First-principles data

Crystal & System & Functional & Remark & Result \\
\hline
α-cristobalite SiO2(101) with 4.9 F per nm² & etch step (*O)SiF3 + CH3F(g) → *OCH3 + SiF4(g) (CH3F breaking the last Si-O back bond; once the site has reacted with 2 HF), 1.63 nm² cell & ωB97M-V//r2SCAN+rVV10 & r2SCAN+rVV10 missed its lab check on barriers & intrinsic activation energy (relative to the adsorbed reactant) 2.92 eV; TS energy relative to separated reactants 2.50 eV; Ea,rev (from the adsorbed products) 2.93 eV; overall barrier height with desorption, max(Ej − Ei) for state j after state i 2.92 eV \\
mono-H-terminated Si(111), one H per top-layer Si & etch step (*Si)GeH3 → *SiH + GeH2(g) (GeH2 leaving), 1.15 nm² slab cell & HSE06-D3(BJ)//r2SCAN+rVV10 & r2SCAN+rVV10 missed its lab check on barriers; a lower path may exist; the products lie above the transition state; the saddle covers only part of the step & kinetic barrier 1.52 eV; overall barrier height with desorption, max(Ej − Ei) for state j after state i 2.34 eV \\